Calculated properties

[r²SCAN+rVV10] Cu3 In2 Sb4 (C2/m): crystal density = 7.31 g/cm3, formation energy with respect to competing phases = 80 meV per atom, cohesive energy = 3.22 eV/atom, DOS at the Fermi level = 0.29 per eV per atom
[r2SCAN meta-GGA] Ni1 Sn1 Y1 (Pnma): crystal density = 7.28 g/cm3, formation energy with respect to competing phases = -40 meV per atom, cohesive energy = 4.72 eV/atom, DOS at the Fermi level = 0.52 per eV per atom
[r2SCAN meta-GGA] Ni3 O10 Sr6 (Immm): crystal density = 5.46 g/cm3, cohesive energy = 5.15 eV/atom, DOS at the Fermi level = 0.102 per eV per atom
[r²SCAN+rVV10] Sb14 W15 (P-3m1), spin polarization neglected: crystal density = 11.33 g/cm3, cohesive energy = 5.59 eV/atom, DOS at the Fermi level = 0.341 per eV per atom
[r²SCAN+rVV10] La1 Nb1 Se4 (P2/c): crystal density = 5.71 g/cm3, formation energy with respect to competing phases = 119 meV per atom, cohesive energy = 5.04 eV/atom
[r²SCAN+rVV10] At3 O4 P1 (P2/c): crystal density = 6.61 g/cm3, formation energy with respect to competing phases = -66 meV per atom
[r2SCAN meta-GGA] Sr3NiZn2Sb4 (R-3m): crystal density = 5.66 g/cm3, formation energy with respect to competing phases = 274 meV per atom, cohesive energy = 2.87 eV/atom, DOS at the Fermi level = 0.44 per eV per atom
[r2SCAN meta-GGA] BiVO4 (Cmc21): crystal density = 7.10 g/cm3, formation energy with respect to competing phases = 102 meV per atom, cohesive energy = 5.07 eV/atom; vs experiment: BiVO4 (pucherite, Pbcn): density = 6.57 g/cm³ (calculated from X-ray cell)
[r2SCAN meta-GGA] Ge1 O2 Zn1 (P212121): crystal density = 4.93 g/cm3, formation energy with respect to competing phases = 41 meV per atom, cohesive energy = 4.25 eV/atom
[r²SCAN+rVV10] Ag2 Cu2 O5 Se1 (P-1): crystal density = 6.48 g/cm3, formation energy with respect to competing phases = 59 meV per atom, cohesive energy = 3.77 eV/atom
[r²SCAN+rVV10] Ga2 O6 Ru1 (P42/mnm): crystal density = 6.14 g/cm3, cohesive energy = 4.87 eV/atom, DOS at the Fermi level = 0.235 per eV per atom
[r2SCAN meta-GGA] Sr2AlRuO6 (Fm-3m): crystal density = 5.82 g/cm3, formation energy with respect to competing phases = -38 meV per atom, cohesive energy = 5.67 eV/atom
[r2SCAN meta-GGA] B1 N5 Sc4 (R-3m): crystal density = 3.78 g/cm3, formation energy with respect to competing phases = 223 meV per atom, cohesive energy = 6.42 eV/atom
[r2SCAN meta-GGA] O4 Ru1 Zr1 (P21212): crystal density = 6.11 g/cm3, formation energy with respect to competing phases = 133 meV per atom, cohesive energy = 6.23 eV/atom
[r²SCAN+rVV10] Co1 Cu1 Mg1 Ni1 Se4 (I-4): crystal density = 5.04 g/cm3, formation energy with respect to competing phases = 141 meV per atom, cohesive energy = 3.81 eV/atom, DOS at the Fermi level = 0.39 per eV per atom
[r²SCAN+U] Li2CuVO4 (Pna21): crystal density = 3.69 g/cm3, formation energy with respect to competing phases = 23 meV per atom
[r²SCAN+rVV10] Cl1 H2 O2 Y1 (P21/m): crystal density = 3.76 g/cm3, formation energy with respect to competing phases = -57 meV per atom, cohesive energy = 5.03 eV/atom
[r2SCAN meta-GGA] B1 Be2 N1 O6 (P21): crystal density = 2.15 g/cm3, formation energy with respect to competing phases = -44 meV per atom, cohesive energy = 5.51 eV/atom
[r2SCAN meta-GGA] Co1 O4 Pa1 (I41/amd): crystal density = 7.37 g/cm3, cohesive energy = 6.43 eV/atom
[r2SCAN meta-GGA] Cu1 F13 Hg2 Si2 (P-1), spin polarization neglected: crystal density = 4.80 g/cm3, cohesive energy = 3.90 eV/atom, DOS at the Fermi level = 0.315 per eV per atom
[r²SCAN+rVV10] As1 S5 Y1 Zr1 (P21): crystal density = 4.22 g/cm3, formation energy with respect to competing phases = 67 meV per atom, cohesive energy = 5.04 eV/atom
[r²SCAN+U] Co2FeSbO6 (R3): crystal density = 6.02 g/cm3, formation energy with respect to competing phases = 29 meV per atom
[r2SCAN meta-GGA] Cu1 Ir1 Ti6 (P4/mmm): crystal density = 7.11 g/cm3, formation energy with respect to competing phases = 98 meV per atom, cohesive energy = 5.14 eV/atom, DOS at the Fermi level = 0.96 per eV per atom
[r2SCAN meta-GGA] Al1 Ba1 La1 O8 Sc2 Sr1 (Pc): crystal density = 5.20 g/cm3, formation energy with respect to competing phases = 17 meV per atom, cohesive energy = 6.54 eV/atom
[r2SCAN meta-GGA] Ga1 N5 Si1 Ti2 (P21/m): crystal density = 4.62 g/cm3, formation energy with respect to competing phases = 115 meV per atom, cohesive energy = 5.78 eV/atom
[r²SCAN+rVV10] LaGeNbSe5 (Pnma): crystal density = 5.86 g/cm3, formation energy with respect to competing phases = 56 meV per atom, cohesive energy = 4.73 eV/atom
[r²SCAN+rVV10] Mn1 Ru2 Tc2 V3 (Fmmm): crystal density = 9.42 g/cm3, cohesive energy = 5.96 eV/atom, DOS at the Fermi level = 0.505 per eV per atom
[r²SCAN+rVV10] YNbPd2Se5 (Amm2): crystal density = 6.53 g/cm3, formation energy with respect to competing phases = 87 meV per atom, cohesive energy = 4.73 eV/atom, DOS at the Fermi level = 0.26 per eV per atom
[r2SCAN meta-GGA] Ge1 O3 Pt1 (C2/c): crystal density = 9.90 g/cm3, formation energy with respect to competing phases = 82 meV per atom, cohesive energy = 4.83 eV/atom, DOS at the Fermi level = 0.05 per eV per atom
[r2SCAN meta-GGA] Sc1 Si3 Y3 (Pnma): crystal density = 4.22 g/cm3, formation energy with respect to competing phases = 40 meV per atom, cohesive energy = 5.16 eV/atom, DOS at the Fermi level = 0.74 per eV per atom
[r2SCAN meta-GGA] In3 O3 Sc1 (C2/m): crystal density = 5.51 g/cm3, formation energy with respect to competing phases = 237 meV per atom, cohesive energy = 4.62 eV/atom, DOS at the Fermi level = 0.19 per eV per atom
[r²SCAN+U] CrVO4-type titanium(III) orthophosphate (Cmcm): crystal density = 3.50 g/cm3, formation energy with respect to competing phases = -45 meV per atom